First-principles data

crystal & symmetry & case & functional & remark & result & experiment \\
\hline
Ni$_{3}$Zn & Pm$\bar{3}$m, cubic & - & DFT-PBE & - & mean density of states in a window of roughly ±0.2 eV centred on E$_{F}$ 1.031 states/eV per atom; spin polarisation of the electronic states near the Fermi level -44.17 %; maximum atom-resolved spin moment 0.442 μB & - \\
NiAgAl$_{2}$ & R$\bar{3}$m, rhombohedral & - & revTPSS & doubtful: it includes the strain energy of another functional's geometry & ΔH$_{f}$ -0.22 eV per atom & - \\
GeSi$_{2}$O$_{6}$ & C2, monoclinic & +1.5% biaxial strain in (100), no Poisson relaxation & DFT-r2SCAN & - & average electron effective mass 0.53 m0 & - \\
Y3In5N8 & Cmm2 & +2.4% biaxial strain in the (001) plane & DFT (LDA) & - & distance from nitrogen to the furthest atom in its first coordination sphere 2.478 angstrom; out-of-plane strain normal to (001) -1.371 % & - \\
AlBN$_{2}$ & R3m, rhombohedral & P = 10 GPa & GW (G₀W₀@PBE) & - & calculated band gap 4.57 eV & - \\
ordered Hf$_{0.5}$Zr$_{0.5}$N & P4/mmm, tetragonal & same cell size and shape as HfTiN$_{2}$ & DFT-r2SCAN & - & mean density of states in a window of roughly ±0.2 eV centred on E$_{F}$ 0.274 states/eV per atom; average band velocity magnitude at E$_{F}$ 11.09 10⁵ m/s & - \\
VNbCB & R3m, rhombohedral & same cell size and shape as VNbCN & DFT (LDA) & doubtful: the average over energy may be far from the value at the Fermi level itself, and can even change the other way & mean density of states in a window of roughly ±0.2 eV centred on E$_{F}$ 0.423 states/eV per atom & - \\
GaAl$_{2}$N$_{3}$ & Immm, orthorhombic & - & DFT-PBEsol & - & volume per atom 8.7 Å³/atom & - \\
ordered TiSi$_{0.5}$Ge$_{0.5}$ & C2/m, monoclinic & biaxially strained by +1% in the (001) plane & PET-MAD-S 1.6 (machine-learned potential) & - & volume per atom 15.3 Å³/atom & - \\
Cd2FeClBr5 & P3m1 & -1.5% biaxial strain in the (0001) plane & rVV10 & - & magnetic moment per atom 0.44 μ_B/atom & - \\
ordered SnS$_{1.5}$Se$_{0.5}$ & - & two-dimensional crystal, +6% uniaxial strain along the shortest lattice vector & DFT-r2SCAN & - & unit-cell parameter a 3.937 angstrom; cell length b 12.65 angstrom; mean distance to the closest neighbouring atom 2.550 angstrom; out-of-plane distance between the outermost atoms 3.196 angstrom; shortest Se–neighbor distance in the first coordination shell 2.663 angstrom; distance from selenium to the furthest atom in its first coordination sphere 2.743 angstrom & - \\
FeSi & P2$_{1}$3, cubic & same cell size and shape as RuSi & DFT-r2SCAN & - & magnetic moment per atom 0.85 μ_B/atom & unstrained FeSi (phase not stated): saturation moment per atom 0.1 μB (5 K, disordered alloy, per Fe atom, magnetisation measurements) \\
Bi3Pb & Cm & - & AM05 & - & volume per atom 34.2 Å³/atom & - \\
ScNbSn4 & I422 & +1.5% biaxial strain in the (110) plane & r²SCAN+rVV10 & - & mean density of states in a window of roughly ±0.2 eV centred on E$_{F}$ 0.672 states/eV per atom & - \\
Al2PSb & P-4m2 & - & DFT-PBE & - & G$_{Hill}$ 36.16 GPa; E$_{VRH}$ 91.05 GPa; second-order elastic constant C$_{11}$ 118.7 GPa; second-order elastic constant C$_{12}$ 24.59 GPa; second-order elastic constant C$_{13}$ 45.76 GPa & - \\
MgZn$_{3}$SnO$_{6}$ & R3m, rhombohedral & +1% [1$\bar{1}$00] uniaxial strain, lateral dimensions fixed & DFT-PBE & doubtful: the gap is so narrow that the bands may be inverted & directionally averaged hole effective mass (harmonic mean) 0.465 m0 & - \\
ordered AlP$_{0.5}$As$_{0.5}$ & P3m1, trigonal & biaxially strained by +3.6% in the (0001) plane & DFT-PBE & doubtful & ⟨ε$_{∞}$⟩ 9.074 & - \\
In2Ga3Al3N8 & Cm & +1.5% uniaxial strain along [001], other dimensions held & DFT-PBE & - & strain energy E$_{s}$ 2.427 meV/atom; σ (uniaxial, tension positive) 4.355 GPa & - \\
β-MoGe2 & I4/mmm & at 3 GPa & PET-OMAD-S (machine-learned potential) & - & frequency of the lowest Γ-point optical mode (negative values denote imaginary frequencies) 194.6 cm⁻¹ & - \\
WMo3Se8 & P-6m2 & - & rVV10 & - & second-order elastic constant C$_{33}$ 55.19 GPa; second-order elastic constant C$_{44}$ 13.93 GPa; isotropic Poisson ratio (VRH) 0.239 & - \\
Ag$_{2}$CuBr$_{3}$ & P$\bar{3}$m1, trigonal & - & PBE+D3(BJ) & - & ΔH$_{f}$ -0.42 eV per atom & - \\
In2GaAlO6 & P-6m2 & - & MACE-MPA-0 (machine-learned potential) & - & frequency of the lowest Γ-point optical mode (negative values denote imaginary frequencies) 86.29 cm⁻¹ & - \\
ZrWMo4N6 & P3m1 & -2.4% uniaxial strain along [1-100] & DFT-PBEsol & - & volume per atom 10.0 Å³/atom & - \\
ordered CdS$_{0.5}$Se$_{0.5}$ & P3m1, trigonal & biaxially strained by -1.5% in the (0001) plane & MACE-MPA-0 (machine-learned potential) & - & strain energy E$_{s}$ 3.075 meV/atom; ⟨σ$_{∥}$⟩ (tension positive) -1.177 GPa & - \\